Calculated properties

HSE06 on r2SCAN geometries run on amorphous InGaZnO4 (cooled at 270 K/ps), O atom (bonded to 2 In, 1 Ga and 1 Zn; 2.82 Å from the defect) at interstitial H (charge -1; as H on metal; nearest metals Zn at 1.6 Å, In at 2.1 Å, Ga at 2.3 Å, Ga at 2.9 Å and Ga at 3.0 Å) (remark: such values missed their lab check; a learned potential made the glass; usually not the lowest form at this charge) finished: NQCC C_Q for ¹⁷O = 2.69 MHz
HSE06 on r2SCAN geometries run on amorphous In-Ga-Zn oxide (In:Ga:Zn = 2:1:3), O atom (bonded to 2 In, 1 Ga and 1 Zn; 2.81 Å from the defect) at an O vacancy holding one H (charge -1; as H on metal; the missing O was bonded to 1 In, 2 Ga and 1 Zn; nearest metals Ga at 1.3 Å, In at 1.7 Å, Zn at 2.7 Å, Ga at 3.1 Å and Zn at 3.3 Å) (remark: such values missed their lab check; a learned potential made the glass; metals trap two of the electrons, and in HSE06 such forms are almost never as stable as charge +1) finished: NQCC C_Q for ¹⁷O = 2.72 MHz